Calculated properties

Within r2SCAN ΔSCF, an O atom (neighbours Zn at 1.89 Å (which has 4 O), Zn at 1.96 Å (4 O), Zn at 2.07 Å (5 O), In at 2.24 Å (6 O); 3.65 Å from the defect) at an O vacancy holding one H (charge -1; as H on metal; the missing O was bonded to 2 In and 2 Zn; nearest metals Zn at 1.8 Å, In at 2.3 Å, In at 2.4 Å, Zn at 2.7 Å and Zn at 3.6 Å) in amorphous ternary oxide containing indium and zinc in a mole ratio of 1 to 5 (remark: not checked against measurements; a learned potential made the glass; it may ionize in a larger cell; metals trap two of the electrons, and in HSE06 such forms are almost never as stable as charge +1; without the cell's charged background, about 0.2 eV higher per unit of positive charge) is found to have an O 1s BE shift vs. mean O BE of the defect-free film of -0.49 eV.